First-principles data

Task: estimate the DFT-LDA result for half-Heusler LiMgAs (external pressure of 20 GPa).
Answer: electron band mass 0.27 m_e

Task: estimate the DFT (PBEsol) result for 6H-carborundum (+1.5% uniaxial strain parallel to [0001]) (remark: doubtful).
Answer: electron band mass 0.64 m_e
Experiment gives unstrained SiC (6H, P63mc) an electron mass of 0.61 m_e.

Q: What does DFT (r2SCAN) give for YAlN2 (P3m1, trigonal) ((0001) plane strained biaxially by +1.5%)?
A: The electron band mass is 0.25 m_e.

Q: What does AM05 give for GaBNP (P3m1, trigonal) (ε_biax = +3.6% in the (0001) plane, all other strains zero) (remark: doubtful: the gap is so narrow that the bands may be inverted)?
A: The electron band mass is 0.22 m_e.

Q: What does MS2 give for ZnMg2N2 (P-3m1, trigonal)?
A: The electron band mass is 0.12 m_e.

Q: What does PBE+D3 give for MgZnTe2 (P-4m2, tetragonal)?
A: The electron band mass is 0.12 m_e.

Task: estimate the DFT (PBE) result for MgPb2S2Se (I4/mmm, tetragonal).
Answer: electron band mass 0.25 m_e

Task: estimate the DFT (PBEsol) result for ScAl3N4 (Cm, monoclinic).
Answer: electron band mass 0.31 m_e